Calculated properties

trigonal TiIrP (P31m), Te$_{P}$ (9-fold site), 1 in 9 by DFT (r2SCAN) → ΔE$_{sub}$ 2.83 eV
tetragonal Co$_2$AgCu (I4/mmm), Pd$_{Cu}$, 1 in 9 by SevenNet-l3i5 (machine-learned potential) → ΔE$_{sub}$ -0.45 eV
rhombohedral Sc$_3$VRu$_4$ (R$\bar{3}$m), W$_{V}$, 1 in 4 by hybrid DFT (HSE06) → ΔE$_{sub}$ 0.04 eV
rhombohedral In$_3$Se$_4$ (R$\bar{3}$m), Mo$_{In}$ (6-fold site), 1 in 12 by hybrid DFT (HSE06) (remark: doubtful: it includes the strain energy of another functional's geometry) → ΔE$_{sub}$ 0.91 eV
Cu3AsS4 (Pmn21), Pb substituting for Cu (site 1 of 2), 1 in 12 by DFT (PBEsol) → ΔE$_{sub}$ 0.85 eV
MAX-phase Mo$_2$GaC, vanadium at the Mo position, 1 in 16 by rMS-RPBEl (remark: doubtful: it includes the strain energy of another functional's geometry) → ΔE$_{sub}$ -0.94 eV
B1 niobium monocarbide, Cd$_{Nb}$, 1 in 16 by DFT (r2SCAN) → ΔE$_{sub}$ 5.75 eV
orthorhombic Mg$_8$Ag$_2$In (Imm2), Ga$_{In}$, 1 in 4 by DFT (PBEsol) → ΔE$_{sub}$ -0.20 eV
rhombohedral Rb$_4$CdCl$_6$ (R$\bar{3}$c), Na$_{Rb}$ (8-fold site), 1 in 16 by hybrid DFT (HSE06) → ΔE$_{sub}$ 0.76 eV
beta-niobium subcarbide, Na$_{Nb}$, 1 in 18 by hybrid DFT (HSE06) (remark: doubtful: it includes the strain energy of another functional's geometry) → ΔE$_{sub}$ 4.63 eV
auricupride (AuCu$_3$), Co$_{Cu}$, 1 in 24 by DFT (r2SCAN) → ΔE$_{sub}$ 0.58 eV
triclinic NaAgCl$_6$ (P$\bar{1}$), Br$_{Cl}$ (3-fold site), 1 in 24 by HSE06+D3(BJ) → ΔE$_{sub}$ 0.11 eV
monoclinic LaNiAl (P2$_1$/c), Zn$_{Al}$, 1 in 8 by optPBE-vdW → ΔE$_{sub}$ 0.54 eV
LN-type zinc metastannate, Na$_{Sn}$, 1 in 8 by r2SCAN+rVV10 (remark: doubtful: it includes the strain energy of another functional's geometry) → ΔE$_{sub}$ 6.47 eV
WSSe (P-6m2), I substituting for S, 1 in 8 by r2SCAN+D3(BJ) → ΔE$_{sub}$ 2.51 eV
rhombohedral Hg$_2$Zn$_6$S$_5$Se$_3$ (R3m), As$_{Se}$ (site 1 of 3), 1 in 9 by r2SCAN+D3(BJ) (remark: doubtful: it includes the strain energy of another functional's geometry) → ΔE$_{sub}$ 2.10 eV
tetragonal Al$_3$P$_2$As (P$\bar{4}$m2), Si$_{Al}$ (site 4 of 4), 1 in 24 by DFT (LDA) (remark: doubtful: it includes the strain energy of another functional's geometry) → ΔE$_{sub}$ 1.70 eV
tetragonal BaAuSn$_3$ (I4mm), Cd$_{Au}$, 1 in 5 by DFT (LDA) (remark: doubtful: it includes the strain energy of another functional's geometry) → ΔE$_{sub}$ 0.93 eV
cubic Cs$_2$MoBr$_6$ (Fm$\bar{3}$m), Se$_{Br}$, 1 in 24 by DFT (r2SCAN) (remark: doubtful: the cells may differ in a second way, such as a distortion that only some of them made, so their differences needn't come from the stated change) → ΔE$_{sub}$ 0.89 eV
VRh (P4/mmm), Co substituting for V, 1 in 16 by SevenNet-l3i5 (machine-learned potential) → ΔE$_{sub}$ 0.09 eV
orthorhombic Ta$_5$Si$_3$ (pentatantalum trisilicide) (Fmmm), Au$_{Ta}$ (site 1 of 3), 1 in 20 by SevenNet-l3i5 (machine-learned potential) → ΔE$_{sub}$ 2.20 eV
orthorhombic ordered Ge$_{1.5}$Si$_{1.5}$C$_2$ (Imm2), P$_{Ge}$ (site 1 of 3), 1 in 15 by hybrid DFT (HSE06) → ΔE$_{sub}$ 0.87 eV
CoPd2Al3 (P4/mmm), Au substituting for Co, 1 in 4 by hybrid DFT (HSE06) (remark: doubtful) → ΔE$_{sub}$ 0.46 eV
cubic Pd$_3$In (Pm$\bar{3}$m), Au$_{In}$, 1 in 8 by hybrid DFT (HSE06) (remark: doubtful: it includes the strain energy of another functional's geometry) → ΔE$_{sub}$ 2.03 eV
β-molybdenum diboride, Al$_{Mo}$, 1 in 8 by BEEF-vdW → ΔE$_{sub}$ 1.60 eV
cubic Ba$_2$SnBiO$_6$ (Fm$\bar{3}$m), Fe$_{Bi}$, 1 in 4 by DFT (PBEsol) (remark: doubtful) → ΔE$_{sub}$ 0.09 eV
Pd2In3 (P-3m1), Hf substituting for Pd, 1 in 12 by DFT (PBEsol) (remark: doubtful) → ΔE$_{sub}$ 2.02 eV
monoclinic Sc$_3$AlO$_6$ (C2/m), Y$_{Sc}$ (5-fold site), 1 in 12 by DFT (r2SCAN) → ΔE$_{sub}$ -0.48 eV
monoclinic Ga$_3$Al$_2$As$_3$Sb$_2$ (C2), Se$_{As}$ (next to 4 Al), 1 in 9 by PET-OMAD-S+D3(BJ) (machine-learned potential) → ΔE$_{sub}$ -0.28 eV
Ca3Cu4Ga4 (I-43m), Pt substituting for Cu, 1 in 16 by r2SCAN+SOC (remark: doubtful: it includes the strain energy of another functional's geometry) → ΔE$_{sub}$ -1.52 eV
tetragonal Ti$_4$WRu$_3$ (P4/mmm), Mn$_{Ti}$ (8-fold site), 1 in 16 by DFT (r2SCAN) → ΔE$_{sub}$ 1.60 eV
tetragonal CuInTe$_2$ (copper indium telluride) (I$\bar{4}$2d), Ga$_{In}$, 1 in 8 by PET-OMAD-S (machine-learned potential) → ΔE$_{sub}$ 0.02 eV